crystal & space group & theory & incompressibility [GPa] \\
\hline
MgVO$_3$ & Cmcm, no. 63 & r2SCAN+U & 120 \\